First-principles data

We ran LDA on Pca2₁ HfO2 with 6.25% Sc on cation sites, compensated by vacancies on 1.56% of O sites ((001) layer biaxially strained by +1%, one Hf30Sc2O63 quasirandom cell, no configurational averaging) (remark: not checked against measurements) and found that its calculated band gap (counting any defect levels) is 3.47 eV.

We ran HSE06 on r2SCAN+rVV10 geometries on Li-Nb codoped zincblende GaN with 12.5% and 12.5% of the cations replaced, respectively (zero pressure, one Ga36Li6Nb6N48 SQS) (remark: this method missed its lab check) and found that its calculated band gap (counting any defect levels) is 1.76 eV.

When wurtzite AlN with Si on 6.25% of the cation sites and compensating vacancies on 2.08% of the cation sites ((0001) film at -1% biaxial strain, one quasi-random Al44Si3N48 cell) is calculated with HSE06 on r2SCAN+rVV10 geometries (remark: this method missed its lab check), the calculated band gap (counting any defect levels) is 4.08 eV.

When Fe-doped m-HfO2 (P21/c), 12.5 cat% Fe, with 3.12% compensating O vacancies (zero pressure, one Hf28Fe4O62 SQS) is calculated with r2SCAN (remark: not checked against measurements), the calculated band gap (counting any defect levels) is 1.78 eV.

When rs-MgO (strained (001) film, lattice-matched in plane to NbN, I4/mmm structure) is calculated with DD-PBE0 on r2SCAN+rVV10 geometries (remark: not checked against measurements), the calculated band gap is 7.10 eV.

We ran DD-PBE0 on r2SCAN+rVV10 geometries on the rutile polymorph of TiO2 ((101) epitaxial film at a biaxial misfit strain of +1%, P1 phase) (remark: not checked against measurements; its symmetry isn't settled) and found that its calculated band gap is 3.03 eV.

We ran HSE06 on r2SCAN+rVV10 geometries on bulk tetragonal (P4mm) BaTiO3 (at -3% biaxial strain in its (001) plane) (remark: not checked against measurements) and found that its calculated band gap is 3.45 eV.

When monoclinic (P21/c) Hf0.5Zr0.5O2 where Y occupies 6.25% of the cation sites and F occupies 3.12% of the anion sites (zero pressure, one Hf15Zr15Y2O62F2 SQS) is calculated with r2SCAN (remark: not checked against measurements), the calculated band gap (counting any defect levels) is 4.38 eV.

When the tetragonal (P42/nmc) phase of Hf0.5Zr0.5O2 doped with Sr on 3.12% of cation sites, with 1.56% of the O sites vacant for charge compensation (lattice-matched to the polar phase's (111) plane under +3% biaxial strain, own minimum-energy orientation, cation disorder from a single Zr16Hf15SrO63 SQS) is calculated with r2SCAN+rVV10 (remark: not checked against measurements; the tetragonal cell is distorted, and is tetragonal only on average), the calculated band gap (counting any defect levels) is 4.40 eV.

We ran LDA on Pca2₁ ZrO2 with 6.25% Y on cation sites, compensated by vacancies on 1.56% of O sites (lattice-matched to the polar phase's (001) plane under -3% biaxial strain, own minimum-energy orientation, cation disorder from a single Zr30Y2O63 SQS) (remark: not checked against measurements) and found that its calculated band gap (counting any defect levels) is 3.35 eV.

We ran HSE06 on r2SCAN+rVV10 geometries on polar orthorhombic (Pca21) ZrO2 with Gd on 6.25% of the cation sites and compensating vacancies on 1.56% of the O sites (clamped to the polar phase's (001) plane at +2% biaxial strain, in its own lowest orientation, one quasi-random Zr30Gd2O63 cell) (remark: not checked against measurements; 4f levels left out) and found that its calculated band gap (counting any defect levels) is 5.01 eV.

We ran HSE06 on r2SCAN+rVV10 geometries on orthorhombic Pca2₁ Hf0.5Zr0.5O2 ((011) layer biaxially strained by -1%, one Hf16Zr16O64 quasirandom cell, no configurational averaging) (remark: not checked against measurements) and found that its calculated band gap is 5.72 eV.

When a perovskite cell of 4 SrTiO3 units with 1 of its strontium atoms replaced by barium ((001) film clamped to the lattice of LaNiO3, space group Cmm2) is calculated with DD-PBE0 on r2SCAN+rVV10 geometries (remark: not checked against measurements; for one orientation of the dopants), the calculated band gap is 3.62 eV.

When polar orthorhombic HfO2 with Si substituting for 6.25% of the cations ((111)-oriented film at 0% biaxial strain, single Hf30Si2O64 special quasirandom structure, lowest unconstrained polarization-switching path found for 32 formula units) is calculated with HSE06 on r2SCAN+rVV10 geometries, the calculated band gap (at the transition state) is 5.98 eV.

When layered hexagonal (held flat) GaN with La on 33.3% of the cation sites (clamped to the wurtzite phase's (0001) plane at +1% biaxial strain, one quasi-random Ga32La16N48 cell) is calculated with HSE06 on r2SCAN+rVV10 geometries (remark: this method missed its lab check), the calculated band gap (counting any defect levels) is 1.85 eV.

We ran HSE06 on r2SCAN+rVV10 geometries on Pca2₁ Hf0.5Zr0.5O2 with 18.8% Fe on cation sites, compensated by vacancies on 4.69% of O sites (no applied stress, one quasirandom Hf13Zr13Fe6O61 supercell, single-domain homogeneous reversal, Pbcm-mediated, O crossing from one side of the cation planes to the other) (remark: an electronic state is unsure) and found that its calculated band gap (at the transition state) is 3.18 eV.

When wurtzite Al0.83Sc0.17N with Lu on 8.33% of the cation sites (stress-free, one quasi-random Al36Sc8Lu4N48 cell) is calculated with HSE06 (remark: this method missed its lab check), the calculated band gap (counting any defect levels) is 4.86 eV.

We ran HSE06 on the tetragonal (P42/nmc) phase of ZrO2 doped with Al on 18.8% of cation sites, with 4.69% of the O sites vacant for charge compensation (zero pressure, one Zr26Al6O61 SQS) (remark: not checked against measurements; the tetragonal cell is distorted, and is tetragonal only on average) and found that its calculated band gap (counting any defect levels) is 5.24 eV.

When wurtzite AlN with 8.33% Be on the cation sublattice and 8.33% O on the anion sublattice (zero pressure, one Al44Be4N44O4 SQS) is calculated with LDA (remark: the same calculation in HSE06 missed its lab check), the calculated band gap (counting any defect levels) is 4.30 eV.

We ran r2SCAN on titanium-doped ZrO2, monoclinic P21/c polymorph, 25% cation-site doping (zero pressure, one Zr24Ti8O64 SQS) (remark: not checked against measurements) and found that its calculated band gap (counting any defect levels) is 3.20 eV.

We ran r2SCAN on wz-AlN:Ca,Hf with 16.7% Ca and 16.7% Hf as percentages of all cation sites (zero pressure, one Al32Ca8Hf8N48 SQS) (remark: the same calculation in HSE06 missed its lab check) and found that its calculated band gap (counting any defect levels) is 2.18 eV.

We ran r2SCAN+rVV10 on the 180° domain wall on (100) in polar orthorhombic (Pca21) Zr0.75Hf0.25O2 (with the tetragonal pattern kept and the polar layers shifted by half a cell, cations ordered with one Hf in each 12-atom cell) (remark: not checked against measurements) and found that its calculated band gap (of a single domain, on the supercell's k-mesh) is 4.48 eV, its calculated band gap (with the walls, on the supercell's k-mesh) is 4.43 eV, its valence band edge relative to the single-domain value is 0.00 eV and its change in conduction band minimum from the single-domain value is -0.05 eV.

When an anatase TiO2/SiO2 (100) superlattice (layers alternately 1 and 1 cation planes thick, unstressed cell, SG P21/m) is calculated with PBEsol (remark: not checked against measurements), the calculated band gap is 2.22 eV.

We ran HSE06 on r2SCAN+rVV10 geometries on antipolar orthorhombic ZrO2 (space group Pbca) in which yttrium and titanium substitute for 12.5% and 6.25% of the cations, respectively, and 3.12% of the oxygen sites are left empty to compensate (zero pressure, one Zr26Y4Ti2O62 SQS) (remark: not checked against measurements) and found that its calculated band gap (counting any defect levels) is 4.48 eV.